Computed values

crystal & symmetry & system & theory & remark & result \\
\hline
Ir5GaAl4 intermetallic & P4/mmm & - & r²SCAN & - & lattice parameter a 2.999 Å; c-axis lattice parameter 15.00 Å; ρ_calc 14.01 g/cm3; avg. NN distance r_NN 2.596 Å; minimum first-shell coordination distance d_min of Ir 2.594 Å; longest Ir–X distance (X = first-shell neighbor) 2.611 Å \\
IrRh7 intermetallic & Fm-3m & - & BLYP & - & DOS near E_F (about ±0.2 eV) 1.545 states/eV per atom \\
YSn2 intermetallic & Cmcm & +1.2% (001) biaxial strain & GGA-PBEsol & - & DOS near E_F (about ±0.2 eV) 0.451 states/eV per atom; strain energy 2.400 meV/atom; avg. in-plane stress (+ = tension) 1.293 GPa \\
Ti4CoCu8Al3 intermetallic & P4/mmm & - & EAM (force field) & doubtful: it relaxed to a cell whose proportions differ from the given one's by over 8% & softest optical mode frequency at q = 0 (negative if unstable) 36.16 cm⁻¹ \\
YPt2Ge2 (yttrium platinum germanide) & P4/nmm & - & CHGNet 0.3.0 (machine-learned potential) & - & softest optical mode frequency at q = 0 (negative if unstable) 16.54 cm⁻¹ \\
HfZr2CrN4 (hafnium zirconium chromium nitride) & C2 & in the unit cell of HfZr2TiN4 & GGA-PBEsol & - & avg. NN distance r_NN 2.189 Å; average distance from the Cr site to its 6 nearest neighbors 2.197 Å \\
Ag2BiScSe4 (silver bismuth scandium selenide) & Amm2 & - & GGA-PBEsol & - & V/N 26.6 Å3/atom \\
CClN & Pmmn & - & GW (G0W0 from r2SCAN) & - & calculated band-gap energy 9.81 eV \\